First-principles data

compound & symmetry & case & functional & result \\
\hline
trigonal MgZn$_5$O$_6$ & P31m & - & PBEsol+D3 & hole eff. mass (directional harmonic avg.) 0.612 m0 \\
tetragonal lutetium arsenate (LuAsO$_4$) & I4$_1$/amd & neutral V$_{\mathrm{As}}$ defect, 48-atom cell & PBEsol & computed largest spacing between adjacent energy levels near the Fermi level 1.593 eV; computed gap between the highest occupied and lowest unoccupied levels 0.704 eV \\